Simulation summary

Crystal  Symmetry  Case  Theory  Remark  Result  measured
tetragonal ScKTe4  P4/nbm  -  r²SCAN  -  polycrystalline shear modulus in the Voigt-Reuss-Hill approximation 18.21 GPa; VRH Young's modulus 45.69 GPa; elastic stiffness c11 67.87 GPa; elastic stiffness c12 47.42 GPa; elastic stiffness c13 9.95 GPa; elastic stiffness c33 38.53 GPa  -
trigonal Sn2CaS3  P-3m1  -  r2SCAN+SOC  -  ΔEf -1.1 eV atom⁻¹  -
cubic Au4PdU  F-43m  -  SevenNet-l3i5 (machine-learned potential)  without LO-TO splitting  ω_max(Γ) 201 cm-1  -
trigonal Ga3In5Te4Se4  P3m1  at p = 6 GPa  MACE-MPA-0+D3(BJ) (machine-learned potential)  -  V/N 26 Å³/atom  -
BaSrH2Br4  P1  P1 order with 67% unlike pairs  PBE0  -  theoretical energy gap 6.5 eV  -
cubic In4Fe  Im-3m  -  DFT-LDA  -  V/N 21 Å³/atom  -
MgHgPt3Si  R3m  -  optB86b-vdW  -  theoretical energy gap 0.0 eV  -
trigonal Nb3TiCN3  P3m1  [11-20] axis strained uniaxially by -1.2%  DFT-LDA  -  density of states within about 0.2 eV of the Fermi energy 0.428 states/eV per atom  -
tetragonal FeRu2Nb  P4/mmm  -  WC  -  density of states within about 0.2 eV of the Fermi energy 0.808 states/eV per atom; ⟨vF⟩ 3.046 10⁵ m/s; spin polarisation near the Fermi level -45.51 %; highest spin magnetic moment among all atomic sites 3.009 μB  -
orthorhombic Al2In2PAs3  Cmm2  -  HSE03  -  theoretical minimum direct band gap 1.536 eV  -
rhombohedral AuSbSn  R-3m  -  GGA-PBEsol  -  reflectance R at λ = 589 nm 74.06 %; index of refraction n for 589 nm light 2.015; optical extinction coefficient at a wavelength of 589 nm 4.688; index of refraction n for 193 nm light 0.738; optical extinction coefficient at a wavelength of 193 nm 2.021  -
trigonal Ga2Zn2YSr  P-3m1  -  SevenNet-l3i5 (machine-learned potential)  -  lowest optical phonon frequency at Γ (imaginary shown as negative) 71.11 cm-1  -
monoclinic Sb2AsS2  C2/m  -  HSE06+D3(BJ)  -  theoretical energy gap 0.6 eV  -
monoclinic FeLiBr2I2  C2  +1.5% biaxial strain parallel to (001)  r²SCAN  -  highest spin magnetic moment among all atomic sites 3.804 μB; E(ε) − E(0) 0.747 meV per atom; average of the two in-plane principal stresses (tension taken as positive) 0.212 GPa  -
tetragonal calcium acetylide (CaC2)  I4/mmm  -  WC  -  CBM effective mass 0.43 m_0  -
NiPtSi2  Pmn21  -  SevenNet-0 (machine-learned potential)  -  V/N 14 Å³/atom  -
molybdenum(VI) oxide-II  -  -  MS-B86bl  -  onset of the high-absorption region (α ≥ 10/μm) 3.262 eV; reflectance R at λ = 589 nm 21.31 %; index of refraction n for 589 nm light 2.715; optical extinction coefficient at a wavelength of 589 nm 0.000; index of refraction n for 193 nm light 1.555; optical extinction coefficient at a wavelength of 193 nm 1.150  MoO3 (Pnma): refractive index = 2.3
BaLaNO  R3m  -0.8% biaxial strain in the (0001) plane  r²SCAN  -  theoretical minimum direct band gap 1.173 eV  -
Pd2Sn3  P63/mmc  -3% biaxial strain in the (10-10) plane  HSE  -  theoretical energy gap 0.0 eV  -
triclinic C22H10Cl4N2  P-1  -  r2SCAN+D3(BJ)  -  longest H bond length in the first coordination shell 1.086 Å  -
InSb3STe5  Cm  -  r2SCAN+rVV10  -  CBM effective mass 0.20 m_0  -
Sn2GeSi5  Imm2  -  HSE  doubtful: it includes the strain energy of another functional's geometry  ΔEf 0.1 eV atom⁻¹  -
orthorhombic Ga2MgSiAs4  Ama2  -  GGA-PBEsol  -  energy difference ΔE with respect to the I-42m ordered configuration 41.88 meV per atom  -
rhombohedral Be2Cd5Se2Te5  R3m  -  SevenNet-l3i5+D3(BJ) (machine-learned potential)  -  V/N 29 Å³/atom  -